First-principles data

Compound & Symmetry & Method & Quadrupole coupling size (Al) [MHz] & Highest NQR line (Al) [MHz] \\
\hline
Sn₄AlLa₂Li₃ & P4̄m2, #115 & r2SCAN & 0.673 & 0.202 \\